First-principles data

- trigonal Ga2NAs [P3m1, No. 156], neutral As self-interstitial, pure-element reservoirs, 36-atom supercell: PBE energy of formation 1.65 eV
- Li3MgAg4 [Im-3m]: PBE average volume per atom 16.8 Å3/atom